| Crystal | Space group | System | Method | Remark | Result |
|---|---|---|---|---|---|
| ZB InAs | - | O atom occupying an As lattice site (O_As), defect formation energy minimized over growth conditions | r2SCAN+rVV10 with HSE06 band edges | further charges may be stable | defect formation energy of the +1 charge state for E_F at the valence band edge 1.24 eV |
| tetragonal MgCuAs | P4/nmm, tetragonal | O atom occupying an As lattice site (O_As), defect formation energy minimized over growth conditions | r2SCAN with HSE06 band edges | - | defect formation energy of the -1 charge state for E_F at the valence band edge 2.34 eV |